BiCu16Zn8Si7Te31I in No. 8 by HSEsol -> mean atomic volume 26.4 Å3/atom
SrCa2Pb4S7 in C2/m by r²SCAN+rVV10 -> mean atomic volume 25.6 Å3/atom